According to DFT (LDA), GaScS3 in P3m1, No. 156 (remark: doubtful: it includes the strain energy of another functional's geometry) has a ΔHf of -1.40 eV atom⁻¹. In experiments on BaF2 (fluorite, Fm-3m), the formation enthalpy is -1209 kJ/mol. According to DFT-PBE, orthorhombic barium difluoride in Pnma, No. 62 has a ΔHf of -3.82 eV atom⁻¹. At the DFT (LDA) level, WMoS3Se in Pm (remark: doubtful: it includes the strain energy of another functional's geometry) shows a ΔHf of -0.97 eV atom⁻¹. At the MACE-MPA-0 (machine-learned potential) level, ordered Ta0.5Nb1.5O5 in Pm, No. 6 shows a ΔHf of -2.81 eV atom⁻¹. At the DFT-r2SCAN level, In3Ga3AsP5 in Cm (remark: doubtful: it includes the strain energy of another functional's geometry) shows a ΔHf of -0.40 eV atom⁻¹. At the MACE-MPA-0 (machine-learned potential) level, Fe3PtNi8 in Pmmm shows a ΔHf of -0.11 eV atom⁻¹. At the MACE-MPA-0 (machine-learned potential) level, HgGeSb2 in R3m shows a ΔHf of 0.15 eV atom⁻¹. According to PET-MAD-S 1.6 (machine-learned potential), ZnMgHg6S6Se2 in Cm, No. 8 has a ΔHf of -0.48 eV atom⁻¹. At the LAK level, AuAg2 in C2/c, No. 15 (remark: doubtful: it includes the strain energy of another functional's geometry) shows a ΔHf of -0.02 eV atom⁻¹. As measured, SiC (F-43m) has a formation enthalpy of -65.3 kJ/mol (β, cubic, 298 K). At the TPSS level, beta-carborundum (remark: doubtful: it includes the strain energy of another functional's geometry) shows a ΔHf of -0.37 eV atom⁻¹. According to r²SCAN+D3(BJ), PbSiO4 in Pmn2_1, No. 31 (remark: doubtful: it includes the strain energy of another functional's geometry) has a ΔHf of -1.73 eV atom⁻¹. At the LAK level, ordered SnS0.5Se1.5 in P2_1/m, No. 11 (remark: doubtful: it includes the strain energy of another functional's geometry) shows a ΔHf of -0.37 eV atom⁻¹. At the PET-OMAD-S (machine-learned potential) level, Ga3PAs2 in Cm, No. 8 shows a ΔHf of -0.33 eV atom⁻¹. At the SevenNet-l3i5 (machine-learned potential) level, ordered Mg0.5Zn0.5F2 in I4_1md, No. 109 shows a ΔHf of -2.96 eV atom⁻¹. At the MACE-MPA-0 (machine-learned potential) level, TiZr2NbO8 in Pmmm shows a ΔHf of -3.15 eV atom⁻¹. According to DFT-PBEsol, SrPd2As2 in P4/nmm has a ΔHf of -0.80 eV atom⁻¹. According to SevenNet-l3i5 (machine-learned potential), shandite Sn2Ni3S2 has a ΔHf of -0.40 eV atom⁻¹. According to PET-MAD-S 1.6 (machine-learned potential), NbSi2C3 in P3m1, No. 156 has a ΔHf of -0.11 eV atom⁻¹. At the DFT-r2SCAN level, Sc3InAlN5 in Imm2 shows a ΔHf of -1.51 eV atom⁻¹. According to DFT-r2SCAN, CdZnNa4S4 in I222, No. 23 has a ΔHf of -1.12 eV atom⁻¹. At the DFT-r2SCAN level, PdPtSi2 in Pmc2_1, No. 26 shows a ΔHf of -0.60 eV atom⁻¹. According to DFT-PBEsol, Nb5CN4 in I4/m, No. 87 has a ΔHf of -1.09 eV atom⁻¹. According to RPBE, Ta2HfO6 in P-3m1, No. 164 (remark: doubtful: it includes the strain energy of another functional's geometry) has a ΔHf of -2.54 eV atom⁻¹. At the optB88-vdW level, SnGeSi4O12 in C2, No. 5 (remark: doubtful: it includes the strain energy of another functional's geometry) shows a ΔHf of -2.52 eV atom⁻¹. At the SevenNet-l3i5 (machine-learned potential) level, 2H-copper(I) gallium oxide shows a ΔHf of -1.33 eV atom⁻¹. At the PBE+D3(BJ) level, Sn3ZrSe7S in Cm, No. 8 shows a ΔHf of -0.60 eV atom⁻¹. According to DFT (LDA), ZnHg2Cd2Te5 in R3m, No. 160 (remark: doubtful: it includes the strain energy of another functional's geometry) has a ΔHf of -0.25 eV atom⁻¹. In experiments on Ca3As2O8 (R3c), the formation enthalpy is -3330.5 kJ/mol (298 K). At the PBE+D3(BJ) level, Ca3As2O8 in R-3m, No. 166 shows a ΔHf of -2.33 eV atom⁻¹. According to DFT-PBE, HfZrSe2Te2 in Pm (remark: doubtful: it includes the strain energy of another functional's geometry) has a ΔHf of -1.18 eV atom⁻¹. According to DFT-PBE, Ti2CN in P4/mmm, No. 123 (remark: doubtful: it includes the strain energy of another functional's geometry) has a ΔHf of -1.34 eV atom⁻¹. At the DFT-PBE level, scandium orthoaluminate in R3c, No. 161 shows a ΔHf of -3.23 eV atom⁻¹. According to DFT-PBE, Al2GaInO6 in R3, No. 146 has a ΔHf of -2.31 eV atom⁻¹.